At the DFT (PBEsol) level, LaHfNO2 in I212121 shows a mean atomic volume of 14 Å³/atom.

According to GFN1-xTB (tight binding), V3NbN4 (vanadium niobium nitride) in I4/mmm has a mean atomic volume of 8 Å³/atom.

According to DFT (PBEsol), Sr8PtAu intermetallic in C2/m has a mean atomic volume of 45 Å³/atom.

At the r2SCAN meta-GGA level, Sc3InYN5 in R3m shows a calculated minimum direct energy gap of 1.708 eV.

According to r2SCAN meta-GGA, LiYSeTe in P3m1 (remark: doubtful) has a me* of 0.90 m_0.

At the vdW-DF-cx level, Pt2In in P-1 shows an electronic density of states near the Fermi level (within about 0.4 eV) of 0.392 states/eV per atom.

At the r2SCAN+SOC level, VWS2Se2 in Cm (remark: doubtful: it includes the strain energy of another functional's geometry) shows a heat of formation of -0.8 eV/atom.

According to DD-r2SCANH, Na4GaI3Cl2 in Cm has a calculated electronic band gap of 5.3 eV.